We ran PBEsol on HSE06 geometries on interstitial H (charge -1; 5.4 Å into the amorphous Si3N4 from the interface at the N face (000-1) of Al0.25Ga0.75N; nearest its centre are H at 0.0 Å, Si at 1.4 Å and H at 1.7 Å) in a stack of slab of Al₀.₂₅Ga₀.₇₅N with Si₃N₄-covered polar faces (remark: atoms' shifts narrowly missed their lab check; one small model of the interface; includes a wider rearrangement of the stack) and found that its defect-induced Si 2p BE shift without final-state effects (one atom 3.1 Å from the defect center, lower signed value of the 2 site types there) is -0.41 eV, its initial-state ΔBE(Si 2p) due to the defect (single atom, higher ΔBE of 2 site types 3.1 Å from defect center) is -0.09 eV and its change in initial-state Si 2p binding energy caused by the defect at one atom 3.3 Å from its centre is -0.22 eV.

We ran PBEsol on HSE06 geometries on a Si dangling bond (backed by three C) with added F (charge 0; at the interface at the Si face (0001) of 4H-SiC; nearest its centre are F at 0.8 Å, Si at 0.8 Å and C at 2.2 Å) in a stack of nitrided SiO2 on the polar faces of 4H-SiC (remark: atoms' shifts narrowly missed their lab check; one small model of the interface) and found that its change in initial-state Si 2p binding energy caused by the defect at one atom 3.5 Å from its centre is -0.04 eV, its mean initial-state Si 2p core-level shift (CLS) in binding energy due to the defect for 3 atoms at 3.7 Å from its centre is 0.05 eV and its change in initial-state O 1s binding energy caused by the defect at one atom 3.7 Å from its centre is -0.07 eV.